With PBE0-D3(BJ), we obtain for the gas-phase reaction AsCl → As + Cl an As-Cl bond length to the leaving ligand in the reactant of 2.145 Å, a Wiberg-Mayer bond order to the leaving group (total) of 1.14, a relaxed bond stiffness (inverse compliance) of the bond being cleaved of 260 N/m, a net charge on the dissociating ligand in the undissociated reactant from Bader analysis of -0.47 e and a non-ZPE-corrected dissociation energy to fragments in their unrelaxed geometries of 318 kJ/mol.
With PBE0-D3(BJ), we obtain for the gas-phase reaction AsMe2Cl → AsMe2 + Cl an As-Cl bond length to the leaving ligand in the reactant of 2.203 Å, a Wiberg-Mayer bond order to the leaving group (total) of 0.86, a relaxed bond stiffness (inverse compliance) of the bond being cleaved of 214 N/m, a net charge on the dissociating ligand in the undissociated reactant from Bader analysis of -0.53 e and a non-ZPE-corrected dissociation energy to fragments in their unrelaxed geometries of 346 kJ/mol.